Calculated properties

Q: What does HSE06-D3(BJ)//r2SCAN+rVV10 give for the reaction SiHCl(g) → SiHCl* (addition to dangling bonds; the Si atom bridges the two sites) at the two atoms of the upper terrace's last dimer (bare Si and bare Si) on clean Si(001)-(2×1) terraces separated by rebonded SB steps (lateral cell area of 4.73 nm²) (remark: not checked against measurements; the steps were kept buckled, though a level form with spins is lower in some methods)?
A: The energy of reaction, from isolated reactants to product is -3.23 eV.

Task: estimate the rev-vdW-DF2//r2SCAN+rVV10 result for the reaction CHO2* → CHO* + O* at a full inhibitor layer of HCOOH (bound by HCOOH → CHO2* + ½ H2; 7.2 per nm²) on bare molybdenum(110) (slab cell with a surface area of 1.54 nm²) (remark: r2SCAN+rVV10 missed its lab check on layers' densities and losses; the products may lie far above their lowest places).
Answer: reaction energy to the adsorbed products 1.55 eV

Q: What does r2SCAN+rVV10//rev-vdW-DF2 give for the reaction Al(CH3)3* + ScI3* → Al(CH3)3I* + ScI2* on Al/Sc-terminated Al3Sc(111) (remark: this method puts whole depositions too far uphill; an adsorbate has partly split)?
A: The reaction energy with each species adsorbed separately is 1.06 eV.

Q: What does RPBE//rev-vdW-DF2 give for the elementary step cyclo[CH(SiH2)CHCHCHCH]* → cyclo[CH(SiH)CHCHCHCH]* + H* over Si-terminated PtSi(011) (lattice parameters b < a < c) (remark: not checked against measurements)?
A: The reaction energy with each species adsorbed separately is -0.31 eV.

Q: What does optB88-vdW//rev-vdW-DF2 give for the surface reaction CH2CHCHCH2O_ads → CH2CHCCH2O_ads + H_ads on single-crystal Ru(10-15) (remark: not checked against measurements)?
A: The reaction energy with each species adsorbed separately is 0.09 eV.

Task: estimate the r2SCAN+rVV10 result for the reaction N-H* + MoCl5 → N-MoCl4* + HCl on NH-terminated TiN(111) (a full NH monolayer on the sites of the next N layer) (slab cell with a surface area of 0.93 nm²) (remark: not checked against measurements).
Answer: energy of the adsorbed products relative to the separated reactants -1.13 eV, ΔE_rxn (separated reactants → separated products) -0.69 eV, reaction energy from the separated reactants to the separated products, with the surface annealed -2.08 eV and energy cost of desorbing the volatile by-product 0.44 eV

Q: What does rev-vdW-DF2//r2SCAN+rVV10 give for the reaction O-H* + AlMe2(OiPr) → O-AlMe(OiPr)* + CH4 (AlMe2(OiPr) = isopropoxodimethylaluminium) on amorphous Al2O3 with 7.2 OH per nm² (1.11 nm² cell) (remark: not checked against measurements; one patch of a glass that a learned potential made; the slab has a lower form)?
A: The energy of the adsorbed products relative to the separated reactants is -3.09 eV, the ΔE_rxn (separated reactants → separated products) is -2.98 eV and the energy cost of desorbing the volatile by-product is 0.11 eV.

Task: estimate the optB88-vdW//rev-vdW-DF2 result for the dissociation of Ti(CH3CH(CH2)CH3)I3* into Ti(CH3C(CH2)CH3)I3* and H* on Al-terminated Al3Ti(110) (remark: this method puts whole depositions too far uphill).
Answer: reaction energy with each species adsorbed separately 0.45 eV

Task: estimate the ωB97M-V//r2SCAN+rVV10 result for the reaction N-H* + HfCl4 → N-HfCl3* + HCl on NH2/NH-terminated amorphous Si3N4 (4.3 NH2/nm², 4.3 NH/nm²) (slab cell with a surface area of 1.16 nm²) (remark: not checked against measurements; its edge-sharing tetrahedra may be unusually reactive; one patch of a glass that a learned potential made; the slab has a lower form).
Answer: energy of the adsorbed products relative to the separated reactants -1.36 eV, ΔE_rxn (separated reactants → separated products) -0.99 eV and energy cost of desorbing the volatile by-product 0.37 eV

Task: estimate the r2SCAN+rVV10 result for the reaction Ru(dmbd)(CO)3 → Ru(dmbd)(CO)2* + CO* (Ru(dmbd)(CO)3 = tricarbonyl(2,3-dimethylbutadiene)ruthenium) on bare tungsten(110) (slab cell with a surface area of 1.13 nm²) (remark: not checked against measurements).
Answer: energy of the adsorbed products relative to the separated reactants -5.56 eV

Task: estimate the RPBE//rev-vdW-DF2 result for the surface reaction CHCHCHCHC(CH)O_ads → CHCHCHCHC(C)O_ads + H_ads on single-crystal Ir(211) (remark: not checked against measurements).
Answer: reaction energy with each species adsorbed separately -0.31 eV

Task: estimate the r2SCAN+rVV10//rev-vdW-DF2 result for cleavage of hydrogen from surface-bound CH3C(CH)N, with CH3C(C)N and H both staying adsorbed, on Al3Ta(110) terminated by aluminum (remark: not checked against measurements).
Answer: reaction energy with each species adsorbed separately 0.50 eV

Q: What does ωB97M-V//r2SCAN+rVV10 give for the reaction [C2H3O2]* + Zr(NMe2)4 → NMe2* + [C2H3O2]Zr(NMe2)3 (Zr(NMe2)4 = tetrakis(dimethylamido)zirconium) at a full inhibitor layer of acetic acid (bound by AcOH + OH* → C2H3O2* + H2O; 3.4 per nm²) on a-SiO2 (4.1 OH/nm²) (slab cell with a surface area of 1.45 nm²) (remark: not checked against measurements; one patch of a glass that a learned potential made; the slab has a lower form)?
A: The energy of the adsorbed products relative to the separated reactants is -1.74 eV and the ΔE_rxn (separated reactants → separated products) is -0.65 eV.

Task: estimate the optB88-vdW//rev-vdW-DF2 result for hydrogen transfer from adsorbed SiHF to the Si-terminated (10-11) surface of hexagonal MoSi2 to form adsorbed SiF (remark: not checked against measurements).
Answer: reaction energy with each species adsorbed separately -0.33 eV

Q: What does RPBE//rev-vdW-DF2 give for RhCl(CO)2* → RhCl(CO)* + CO* on Si-terminated RhSi(011) (MnP-type, b < a < c) (remark: this method puts whole depositions too far uphill)?
A: The reaction energy with each species adsorbed separately is 0.08 eV.

Task: estimate the r2SCAN+rVV10 result for the reaction B-N + HF → B-F + H-N of one molecule with one B-N bond in amorphous sp²-bonded BN (at one 1.46 Å bond picked as typical, with the attacked B bonded to 3 N, and the leaving N to 3 B at angles of 121° and 129° to the bond) (remark: this method missed its lab check on reaction energies; the glass is a bond-switching model).
Answer: reaction energy ΔE referenced to the isolated molecule and the bare glass, negative if favorable -0.60 eV

Task: estimate the RPBE//rev-vdW-DF2 result for the reaction CH3OH* → CH3O* + H* on Rh(111) precovered with 3.0 CH2CHCH2 per nm² (1.01 nm² cell) (remark: not checked against measurements).
Answer: reaction energy with each species adsorbed separately 0.28 eV

Task: estimate the optB88-vdW//rev-vdW-DF2 result for the reaction SiBr2Cl2* → SiBr2Cl* + Cl* on Si/Ti-terminated C54-TiSi2(131) (axes a < b < c) (remark: not checked against measurements).
Answer: reaction energy with each species adsorbed separately -2.74 eV

Task: estimate the optB88-vdW//rev-vdW-DF2 result for *AlH(CH3)Cl → *AlH(CH3) + *Cl on theta-CuAl2(001) (Al-terminated) (remark: this method puts whole depositions too far uphill).
Answer: reaction energy with each species adsorbed separately 0.06 eV

Q: What does rev-vdW-DF2 give for the surface reaction CH3CN_ads → CH2CN_ads + H_ads on single-crystal Cu(111) (remark: not checked against measurements)?
A: The reaction energy with each species adsorbed separately is 0.56 eV.

Task: estimate the r2SCAN+rVV10//rev-vdW-DF2 result for Co–ligand bond scission in Co(CH3N(CH2)CH2CH2N(CH3)CH3)* forming Co* and CH3N(CH2)CH2CH2N(CH3)CH3* on CoSi2(111) with Si termination (remark: this method puts whole depositions too far uphill).
Answer: reaction energy with each species adsorbed separately 0.03 eV

Q: What does r2SCAN+rVV10//rev-vdW-DF2 give for cleavage of hydrogen from surface-bound CH2CC, with CHCC and H both staying adsorbed, on TaSi2(10-12) terminated by silicon (remark: not checked against measurements; the surface itself rearranges)?
A: The reaction energy with each species adsorbed separately is -0.23 eV.